Simulation summary

r²SCAN run on AgZnGaSe₃ (Cc, #9) finished: formation energy per atom = -0.62 eV per atom
r²SCAN run on CsLi2Cl3 (Pbcn) finished: atomic volume = 26.0 Å^3/atom